## CsLiHfS3 [Cmcm]
r²SCAN shifted to the HSE06 gap results
refractive index along the a axis at 589 nm: 2.64
RI at 589 nm (along b): 2.30
n<sub>c</sub>(589 nm): 2.55

## PtTiS4 [P2/m]
r²SCAN+rVV10 results
intralayer electron effective mass: 0.57 m_0
electron effective mass m<sub>n</sub>* (density of states): 3.0 m_0
effective density of states at the conduction band edge at 300 K: 1.3e+20 per cm³
CB1–CB2 separation: 0.28 eV
m<sub>h</sub>*: 1.2 m_0
in-plane hole effective mass m*<sub>h</sub>,∥: 1.2 m_0

## Pt<sub>2</sub>CoSc<sub>8</sub> [#12]
r²SCAN results
elastic constant C<sub>46</sub>: 8.2 GPa

## RhAg<sub>3</sub>Cl<sub>6</sub> [#14]
r²SCAN results
VB1–VB2 splitting: 0.18 eV

## Na2HF [R-3m]
r²SCAN shifted to the HSE06 gap results
long-wavelength limit of the optical refractive index n<sub>∞</sub>: 1.48
high-frequency dielectric constant: 2.20
589 nm refractive index: 1.51
optical birefringence (λ → ∞): 0.030
birefringence at 589 nm: 0.036
Abbe number (ν<sub>d</sub>): 30

## W<sub>2</sub>NbTa<sub>6</sub> [#12]
r²SCAN results
interband contribution to ε<sub>2</sub> at 3 eV: 17
interband contribution to ε<sub>2</sub> at 5 eV: 18

## InAgY<sub>3</sub> [#63]
r²SCAN results
d<sub>NN</sub>(Y–Ag): 3.14 Å
d<sub>NN</sub>(Y–In): 3.18 Å

## Ni4PtGa3 [Pmma]
r²SCAN results
formation enthalpy: -0.34 eV/atom

## YFeCo [Imma]
HSE06 results
computed energy band gap: 0.00 eV

## In<sub>2</sub>Sr<sub>3</sub>Si<sub>2</sub> [#71]
r²SCAN results
d<sub>NN</sub>(In–Si): 2.65 Å
d<sub>NN</sub>(Sr–Si): 3.32 Å
d<sub>NN</sub>(Sr–In): 3.37 Å

## C<sub>18</sub>H<sub>15</sub>ISn [#2]
r²SCAN+rVV10 results
computed energy band gap: 3.87 eV

## Mn<sub>3</sub>SbP<sub>4</sub>O<sub>16</sub> [#6]
r²SCAN+U results
electron effective mass m<sub>n</sub>* (density of states): 1.6 m_0
effective density of states at the conduction band edge at 300 K: 4.9e+19 per cm³
energy distance to the next-lowest conduction band with the same spin orientation: 0.06 eV
m<sub>h</sub>*: 21 m_0
effective hole mass for density of states calculations: 12 m_0
effective density of states in the valence band at 300 K: 1.1e+21 per cm³

## Ca<sub>6</sub>PS<sub>4</sub> [#63]
r²SCAN results
B/G: 1.52
longitudinal acoustic velocity: 6.33 km s⁻¹
shear sound velocity: 3.75 km s⁻¹
average speed of sound: 4.15 km s⁻¹
Debye temperature θ<sub>D</sub>: 426 K
minimal lattice thermal conductivity (k<sub>min</sub>): 0.91 W m⁻¹ K⁻¹

## C4H12Cl4FeN [Pma2]
r²SCAN+rVV10 results
magnetic moment per atom: 0.00 μ_B/atom

## IrAsSe [Pca21], 193Ir Mössbauer spectrum
r²SCAN results
Ir IS vs. Ir metal: -0.46 mm/s

## Cu<sub>6</sub>MgSi<sub>2</sub> [#123]
r²SCAN results
G: 28.4 GPa
E: 79.3 GPa
Poisson's coefficient ν: 0.39
theoretical density: 6.34 g/cc
bulk modulus B: 123 GPa
elastic anisotropy index Aᵁ: 5.4